formula, system, theory, remark, total electron-impact ionization cross section at 12 eV [Å²], total electron-impact ionization cross section at 15 eV [Å²], total electron-impact ionization cross section at 20 eV [Å²], total electron-impact ionization cross section at 30 eV [Å²], total electron-impact ionization cross section at 50 eV [Å²], total electron-impact ionization cross section at 70 eV [Å²]
gaseous SiH3O, name: siloxy radical, binary-encounter-Bethe (BEB) theory on Hartree-Fock orbitals with an ωB97M-V threshold, not checked against measurements, 0.0270, 0.356, 1.48, 3.31, 4.78, 5.13
gaseous SnCl3(OMe), name: trichloro(methoxo)tin, binary-encounter-Bethe (BEB) theory on Hartree-Fock orbitals with an ωB97M-V threshold, not checked against measurements, 0.198, 1.51, 5.26, 10.6, 15.2, 16.1
gaseous HfMeF3, name: trifluoro(methyl)hafnium, binary-encounter-Bethe (BEB) theory on Hartree-Fock orbitals with an ωB97M-V threshold, not checked against measurements; Hartree-Fock's electronic state may differ from DFT's, 0.104, 0.429, 1.73, 4.58, 7.37, 8.46
gaseous HOBr, name: hypobromous acid, binary-encounter-Bethe (BEB) theory on Hartree-Fock orbitals with an ωB97M-V threshold, not checked against measurements, 0.201, 0.883, 2.10, 3.84, 5.29, 5.62
gaseous PtCl2(CO), name: carbonyldichloroplatinum, binary-encounter-Bethe (BEB) theory on Hartree-Fock orbitals with an ωB97M-V threshold, not checked against measurements; Hartree-Fock's electronic state may differ from DFT's, 0.282, 1.60, 4.40, 8.64, 12.4, 13.3
gaseous MnOBr, name: bromooxomanganese, binary-encounter-Bethe (BEB) theory on Hartree-Fock orbitals with an ωB97M-V threshold, not checked against measurements; its ionization threshold is unsure; Hartree-Fock's electronic state may differ from DFT's; spin-contaminated, 0.342, 1.56, 3.47, 5.93, 7.86, 8.26
gaseous TaMeCl4, name: tetrachloro(methyl)tantalum, binary-encounter-Bethe (BEB) theory on Hartree-Fock orbitals with an ωB97M-V threshold, not checked against measurements; Hartree-Fock's electronic state may differ from DFT's, 0.118, 1.58, 6.16, 12.3, 17.3, 18.3
gaseous O2CH, name: the neutral radical of the formato ligand, binary-encounter-Bethe (BEB) theory on Hartree-Fock orbitals with an ωB97M-V threshold, not checked against measurements; its ionization threshold is unsure, 0.00500, 0.218, 0.770, 2.11, 3.56, 4.13